| Crystal | Symmetry | Method | B0 [GPa] |
|---|---|---|---|
| RhPt2Ga2 | P-3m1 | GGA-PBEsol | 191 |
| Cu3V2Zn | P4/mmm | GGA-PBEsol | 169 |
| Ag3AuNb | Cm | GGA-PBEsol | 153 |
| BeHg3S2Se2 | Fmm2 | PET-MAD-S 1.6 (machine-learned potential) | 57 |